Simulation summary

At the r2SCAN level, an O vacancy with one H inside, in amorphous InSbO (cation ratio In:Sb = 5:1) (H sitting 1.74 Å from the Sb it is bonded to, first O neighbour of H at 2.45 Å, defect in the +1 charge state) (remark: a learned potential made the glass; this method's wavenumbers just missed their lab check) shows a highest harmonic wavenumber of H of 1770 cm-1 and a Bader charge of H of -0.40 e.
According to r2SCAN, one H atom captured in an O vacancy in a-AlSnZnO_x (Al:Sn:Zn = 1:2:4) (q = +1, H–Zn = 1.76 Å, H–Sn = 1.88 Å, nearest O at 2.52 Å from H) (remark: a learned potential made the glass; this method's wavenumbers just missed their lab check) has a highest harmonic wavenumber of H of 1325 cm-1 and a Bader charge of H of -0.44 e.
According to r2SCAN, H_i in a-In-Sn-Zn-O (In:Sn:Zn = 4:1:1) (defect charge -1, H bridging two In at 1.90 and 1.92 Å, H to nearest O 2.75 Å) (remark: a learned potential made the glass; this method's wavenumbers just missed their lab check) has a highest harmonic wavenumber of H of 1526 cm-1 and a Bader charge of H of -0.45 e.